Calculated properties

1. anatase (titania), point defect Zn_{Ti}, spin magnetic moments of 2 and 1 μB in charge states +2 and +1, respectively: HSE (remark: the same atoms are lower as another defect; such values missed their lab check) emission FWHM at 0 K for electron capture in charge state +2 0.65 eV
2. alpha-quartz SiO2 in P3221, S on O's site next to Sn on Si's site, net spin 1 μB at charge +3 and 0 μB at charge +2, in a metastable form at charge +2: r²SCAN (remark: it has rearranged away from the named sites; one charge is never the lowest (negative U); an unsure charge correction; such values missed their lab check) emission FWHM at 0 K for electron capture in charge state +3 0.58 eV
3. 4H-carborundum, P_{Si}-v_{Si} associate, h and k Si sites, moment 3 μB for q = 0 and 2 μB for q = -1, metastable structure for q = -1: HSE (remark: the spin is unsure; such values missed their lab check) emission FWHM at 0 K for electron capture in charge state 0 0.33 eV, 0 K emission peak width (FWHM) for capture of a VBM hole by the -1 charge state 0.35 eV
4. ordered Hf0.5Zr0.5O2 in Pc, point defect C_{O}, O site, CN = 2 Hf + 2 Zr, ⟨d⟩ = 2.19 Å, M = 1 μB (q = -1) and 0 μB (q = -2): HISS (remark: one charge is never the lowest (negative U); the host also self-traps holes; such values missed their lab check) 0 K emission peak width (FWHM) for capture of a VBM hole by the -2 charge state 0.51 eV
5. elemental silicon, Bi_{Si}-Te_{Si} associate, spin magnetic moments of 0 and 1 μB in charge states +1 and 0, respectively: r²SCAN (remark: it has rearranged away from the named sites; depends on the cell's size; such values missed their lab check) 0 K emission peak width (FWHM) for capture of a VBM hole by the 0 charge state 0.06 eV
6. gallium(III) nitride, Ge_{Ga}-v_{Ga} associate, spin magnetic moments of 3 and 2 μB in charge states +1 and 0, respectively: r²SCAN (remark: the spin is unsure; such values missed their lab check) emission FWHM at 0 K for electron capture in charge state +1 0.31 eV
7. monoclinic hafnium dioxide in P21/c, Sn_{Hf}-Ta_{Hf} associate, total magnetization (μB): 0 for q = -1, 1 for q = -2, metastable minimum for q = -1: DD-r²SCAN (remark: the host also self-traps holes; such values missed their lab check) 0 K emission peak width (FWHM) for capture of a VBM hole by the -2 charge state 0.53 eV
8. β-Ga2O3 in C2/m, Zr on Ga's site next to a vacancy of Ga, on the Ga site with 4 O neighbours at a mean 1.84 Å and the Ga site with 6 O neighbours at a mean 2.00 Å, net spin 1 μB at charge -1 and 0 μB at charge -2, in a metastable form at charge -1 and -2: HISS (remark: one charge is never the lowest (negative U); the host also self-traps holes; such values missed their lab check) 0 K emission peak width (FWHM) for capture of a VBM hole by the -2 charge state 0.60 eV